Calculated properties

HSE12s predicts that the (001) surface of hafnium vanadium carbide Hf2VC3 (space group I4/mmm, no. 139) (film thickness 13.3 Å) (remark: doubtful: it includes the strain energy of another functional's geometry) has an E_surf of 1.59 J/m².

WC gives SrAs2S6 (space group P-31m, no. 162) a formation enthalpy of -0.34 eV per atom.